crystal  symmetry  method  remark  energy of mixing from BaAl2Po4 and BaIn2Po4 in the I422 structure [meV/atom]
BaAlInPo4  I222  LDA  doubtful: it includes the strain energy of another functional's geometry  1.861